Computed values

- iPrOH adsorbed on bare α-quartz SiO2(0001), closed by siloxane bridges, intact molecule, surface coverage 0.70 nm^-2: HSE06-D3//r2SCAN+rVV10 (remark: not checked against measurements) E$_{ads}$ (negative for stable adsorption) -0.35 eV